Computed values

We ran r²SCAN+rVV10 on ZnInPS (space group R3m) and found that its net magnetic moment μ is 0.00 Bohr magnetons per atom.
We ran PBEsol on the Cu1 Y1 Zn4 (10-10) surface (space group P-6m2) and found that its specific surface energy is 1.43 J m-2.
When Pt2SnSb2Te (space group P21) is calculated with r²SCAN+rVV10, the density is 10.66 g/cm3, the decomposition energy ΔE<sub>d</sub> (compound minus competing phases) is 3 meV atom⁻¹ and the E<sub>coh</sub> is 4.52 eV atom⁻¹.
We ran r2SCAN on Hf7 O16 Si1 (space group F-43m) and found that its ΔH<sub>f</sub> is -3.62 eV atom⁻¹.